formula, space group, system, functional, remark, separation of the tantalum–oxygen neighbours most extended by the load when sheared to 21% strain [Å], separation of the tantalum–oxygen neighbours most extended by the load when sheared to 24.5% strain [Å], separation of the tantalum–oxygen neighbours most extended by the load when sheared to 28% strain [Å], separation of the tantalum–oxygen neighbours most extended by the load when sheared to 31.5% strain [Å], separation of the tantalum–oxygen neighbours most extended by the load when sheared to 35% strain [Å], separation of the tantalum–oxygen neighbours most extended by the load when sheared to 38.5% strain [Å]
potassium tantalum oxide, Pm-3m, "cubic perovskite structure, in shear on (110) along [1-10], other stresses relaxed", r2SCAN meta-GGA, past the first instability in r2SCAN, 2.273, 2.327, 2.381, 2.436, 2.491, 2.545